Computed values

Crystal & Space group & Functional & Result \\
\hline
intermetallic BaCu & R-3m & r²SCAN & volumetric mass density 4.654 g/cm^3; mean distance to the closest neighbouring atom 2.936 angstrom; unit-cell parameter a 4.455 angstrom; length of lattice vector c 25.02 angstrom; mean distance d$_{avg}$ of the 6 nearest atoms from the Ba site 3.302 angstrom \\
intermetallic Ti$_{4}$GaSn & C2/m & LDA & density of electronic states g(E) within roughly 0.2 eV on either side of the Fermi level 0.759 states/eV per atom \\
CdCN2 & R-3m & r²SCAN & average lattice thermal conductivity at room temperature 7.393 W m-1 K-1; isotropic average of the lattice thermal conductivity tensor at room temperature in the absence of isotopic disorder 7.459 W m-1 K-1 \\
cubic ZrMnF$_{6}$ & - & r2SCAN+rVV10 & max. atomic spin moment m$_{s}$ 4.433 Bohr magnetons \\